Simulation summary

Compound & Case & Method & Remark & Thermochemical reaction threshold ΔE(0 K) [eV] \\
\hline
gas-phase ion-pair formation e⁻ + MnCp(OH) → MnCp⁺ + OH⁻ + e⁻ & - & ωB97M-V//ωB97X-D3(BJ) & not checked against measurements & 9.16 \\
electron-induced dipolar dissociation of gaseous CH₃CF=CH₂ into H⁻ and CH₂CFCH₂⁺ & parent molecule: 2-fluoropropene & ωB97M-V//ωB97X-D3(BJ) & not checked against measurements & 11.49 \\
gas-phase DEA channel TiH₃(SH) + e⁻ → TiH₃ + SH⁻ & - & CCSD(T)//ωB97X-D3(BJ) & not checked against measurements & 1.12 \\
the gas-phase dissociative ionization e⁻ + ZnMe2(NHMe2) → ZnMe2⁺ + HNMe2 + 2 e⁻ & - & B2GP-PLYP-D3(BJ)//ωB97X-D3(BJ) & not checked against measurements & 9.31 \\
the gas-phase dissociative ionization e⁻ + AlEtCl2 → AlEtCl⁺ + Cl + 2 e⁻ & - & r2SCAN-D4//ωB97X-D3(BJ) & not checked against measurements & 11.98 \\
electron-impact ion-pair formation of Ru⁺ and F⁻ from gas-phase RuF & - & B2GP-PLYP-D3(BJ)//ωB97X-D3(BJ) & not checked against measurements; an atom's spin-orbit lowering may be too small & 8.06 \\
the gas-phase dissociative ionization e⁻ + ZnCl(NH2) → ZnCl + NH2⁺ + 2 e⁻ & - & CCSD(T)//ωB97X-D3(BJ) & not checked against measurements & 14.76 \\
SiCl₃⁻ formation from gaseous Co(SiCl₃)(CO) by electron-induced ion-pair dissociation, leaving Co(CO)⁺ & - & ωB97M-V//ωB97X-D3(BJ) & not checked against measurements & 6.71 \\
gas-phase dissociative electron attachment e⁻ + tmeda → CH3NCH2CH2N(CH3)2⁻ + CH3 & parent molecule: tetramethylethylenediamine & r2SCAN-D4//ωB97X-D3(BJ) & not checked against measurements & 2.22 \\
gas-phase dissociative electron attachment e⁻ + SnH3(SiMe3) → SnH2(SiMe3) + H⁻ & - & ωB97M-V//ωB97X-D3(BJ) & not checked against measurements & 2.36 \\
gas-phase DEA channel CH₃OO + e⁻ → O₂ + CH₃⁻ & parent molecule: methylperoxyl radical & PBE0-D3(BJ)//ωB97X-D3(BJ) & not checked against measurements & 1.32 \\
gas-phase dissociative ionization e⁻ + SiMe2(NHtBu) → SiMe(NHtBu)⁺ + CH3 + 2 e⁻ & - & PBE0-D3(BJ)//ωB97X-D3(BJ) & not checked against measurements & 9.44 \\